Simulation summary

| formula | space group | case | functional | result | experimental value |
|---|---|---|---|---|---|
| KLuS2 | R-3m | - | CHGNet 0.3.0 (machine-learned potential) | elastic stiffness c44 17.92 GPa; Poisson's ratio (Hill) 0.314; polycrystalline longitudinal sound velocity 3.682 km/s; S-wave velocity of the polycrystalline material 1.917 km/s; elastic Debye temperature θ_D 217.7 K | - |
| Lu3O4At | P4/mmm | - | PET-MAD-S 1.6 (machine-learned potential) | elastic stiffness c44 18.98 GPa; Poisson's ratio (Hill) 0.244; polycrystalline longitudinal sound velocity 3.595 km/s; S-wave velocity of the polycrystalline material 2.090 km/s; elastic Debye temperature θ_D 267.1 K | - |
| WRh3 intermetallic | P63/mmc | - | PET-MAD-S 1.6 (machine-learned potential) | elastic stiffness c44 110.0 GPa; Poisson's ratio (Hill) 0.283; polycrystalline longitudinal sound velocity 5.333 km/s; S-wave velocity of the polycrystalline material 2.935 km/s; elastic Debye temperature θ_D 403.0 K | - |
| Lu5SbBi4 | I4/m | - | MACE-MPA-0 (machine-learned potential) | elastic stiffness c44 20.10 GPa; Poisson's ratio (Hill) 0.272; polycrystalline longitudinal sound velocity 3.067 km/s; S-wave velocity of the polycrystalline material 1.717 km/s; elastic Debye temperature θ_D 184.1 K | - |
| cadmium telluride CdTe | R3m | - | PET-OMat-S (machine-learned potential) | elastic stiffness c44 11.23 GPa; Poisson's ratio (Hill) 0.326; polycrystalline longitudinal sound velocity 3.035 km/s; S-wave velocity of the polycrystalline material 1.542 km/s; elastic Debye temperature θ_D 155.3 K | CdTe (F-43m): Debye temperature 160.8 K (from elastic constants, limit T to 0 K); CdTe (zincblende, F-43m): Poisson's ratio 0.41, longitudinal speed of sound 3.4 km/s (300 K), transverse speed of sound 1.7 km/s (300 K) |
| ScTa4Fe5 | P4/mmm | - | MACE-MPA-0 (machine-learned potential) | elastic stiffness c44 71.43 GPa; Poisson's ratio (Hill) 0.313; polycrystalline longitudinal sound velocity 4.836 km/s; S-wave velocity of the polycrystalline material 2.523 km/s; elastic Debye temperature θ_D 345.0 K | - |
| Mg2YSbO6 | R3 | - | SevenNet-l3i5 (machine-learned potential) | elastic stiffness c44 74.76 GPa; Poisson's ratio (Hill) 0.277; polycrystalline longitudinal sound velocity 6.910 km/s; S-wave velocity of the polycrystalline material 3.838 km/s; elastic Debye temperature θ_D 554.4 K | - |
| Co3Mn2Ru2Ni | P-4m2 | - | PET-OMat-S (machine-learned potential) | elastic stiffness c44 150.9 GPa; Poisson's ratio (Hill) 0.152; polycrystalline longitudinal sound velocity 5.259 km/s; S-wave velocity of the polycrystalline material 3.370 km/s; elastic Debye temperature θ_D 485.9 K | - |
| iron germanide Fe5Ge7 | I4mm | - | MACE-MPA-0 (machine-learned potential) | elastic stiffness c44 50.07 GPa; Poisson's ratio (Hill) 0.264; polycrystalline longitudinal sound velocity 4.707 km/s; S-wave velocity of the polycrystalline material 2.667 km/s; elastic Debye temperature θ_D 362.0 K | - |
| AgSc2AsSe2 | I-4m2 | - | PET-OMat-S (machine-learned potential) | elastic stiffness c44 7.86 GPa; Poisson's ratio (Hill) 0.438; polycrystalline longitudinal sound velocity 3.671 km/s; S-wave velocity of the polycrystalline material 1.217 km/s; elastic Debye temperature θ_D 135.3 K | - |
| titanium silicide Ti2Si3 | P-4c2 | - | PET-OMat-S (machine-learned potential) | elastic stiffness c44 32.26 GPa; Poisson's ratio (Hill) 0.338; polycrystalline longitudinal sound velocity 6.763 km/s; S-wave velocity of the polycrystalline material 3.343 km/s; elastic Debye temperature θ_D 436.7 K | - |
| SrTeWO6 | P3 | using the BaTeWO6 cell parameters | PET-OMat-S (machine-learned potential) | elastic stiffness c44 12.46 GPa; Poisson's ratio (Hill) 0.265; polycrystalline longitudinal sound velocity 3.479 km/s; S-wave velocity of the polycrystalline material 1.968 km/s; elastic Debye temperature θ_D 252.6 K | - |
| calcium nickel silver phosphide Ca2Ni4AgP3 | P-4m2 | - | DFT (PBEsol) | elastic stiffness c44 36.09 GPa; Poisson's ratio (Hill) 0.365; polycrystalline longitudinal sound velocity 5.568 km/s; S-wave velocity of the polycrystalline material 2.566 km/s; elastic Debye temperature θ_D 351.2 K | - |
| tantalum tungsten nitride TaW2N3 | R32 | using the TaV2N3 cell parameters | PET-MAD-S 1.6 (machine-learned potential) | elastic stiffness c44 239.6 GPa; Poisson's ratio (Hill) 0.307; polycrystalline longitudinal sound velocity 7.001 km/s; S-wave velocity of the polycrystalline material 3.691 km/s; elastic Debye temperature θ_D 582.6 K | - |
| calcium silver selenide CaAg2Se2 | P-3m1 | - | PET-OMAD-S (machine-learned potential) | elastic stiffness c44 21.46 GPa; Poisson's ratio (Hill) 0.336; polycrystalline longitudinal sound velocity 3.697 km/s; S-wave velocity of the polycrystalline material 1.839 km/s; elastic Debye temperature θ_D 218.7 K | - |
| potassium barium arsenide KBaAs | P-62m | using the KBaSb cell parameters | DFT (PBEsol) | elastic stiffness c44 6.60 GPa | - |
| Y5C | R-3m | - | MACE-MPA-0 (machine-learned potential) | elastic stiffness c44 18.87 GPa; Poisson's ratio (Hill) 0.281; polycrystalline longitudinal sound velocity 4.278 km/s; S-wave velocity of the polycrystalline material 2.362 km/s; elastic Debye temperature θ_D 258.8 K | - |
| TiV2Mn intermetallic | Fm-3m | - | DFT (PBEsol) | elastic stiffness c44 34.30 GPa; Poisson's ratio (Hill) 0.383; polycrystalline longitudinal sound velocity 6.282 km/s; S-wave velocity of the polycrystalline material 2.736 km/s; elastic Debye temperature θ_D 394.1 K | - |
| In3Ga3Sb2As4 | P3m1 | - | DFT (r2SCAN) | elastic stiffness c44 24.59 GPa; Poisson's ratio (Hill) 0.268; estimated Vickers hardness (empirical correlation) 4.551 GPa; polycrystalline longitudinal sound velocity 4.168 km/s; S-wave velocity of the polycrystalline material 2.348 km/s; elastic Debye temperature θ_D 256.8 K | - |
| Fe3Ni5 | R-3m | - | PET-OMat-S (machine-learned potential) | elastic stiffness c44 73.44 GPa; Poisson's ratio (Hill) 0.295; polycrystalline longitudinal sound velocity 5.618 km/s; S-wave velocity of the polycrystalline material 3.031 km/s; elastic Debye temperature θ_D 451.7 K | - |
| Au3CuIn2 intermetallic | P3m1 | - | PET-OMat-S (machine-learned potential) | elastic stiffness c44 36.10 GPa; Poisson's ratio (Hill) 0.432 | - |
| Ga6Al2Se5S3 | P3m1 | - | PET-MAD-S 1.6+D3(BJ) (machine-learned potential) | elastic stiffness c44 9.64 GPa; Poisson's ratio (Hill) 0.256 | - |
| NbRu2Zn intermetallic | Fm-3m | - | hybrid DFT (HSE06) | elastic stiffness c44 115.9 GPa; Poisson's ratio (Hill) 0.320; polycrystalline longitudinal sound velocity 5.995 km/s; S-wave velocity of the polycrystalline material 3.085 km/s; elastic Debye temperature θ_D 423.0 K | - |
| nickel rhodium fluoride NiRhF6 | P-31c | - | MACE-MPA-0 (machine-learned potential) | elastic stiffness c44 43.41 GPa; Poisson's ratio (Hill) 0.171; polycrystalline longitudinal sound velocity 4.325 km/s; S-wave velocity of the polycrystalline material 2.724 km/s; elastic Debye temperature θ_D 387.2 K | - |